DFT results

a-InGaZnO₄ model prepared by cooling at 270 K/ps, O atom (bonded to 2 Ga and 1 Zn; 3.15 Å from the defect) at an O vacancy (charge 0; the missing O was bonded to 1 In and 2 Zn; nearest metals Zn at 1.7 Å, Zn at 1.7 Å, In at 2.5 Å, Ga at 3.6 Å and Zn at 3.6 Å) by LAK on r2SCAN geometries (remark: such values missed their lab check; a learned potential made the glass) → C_Q(¹⁷O) 4.64 MHz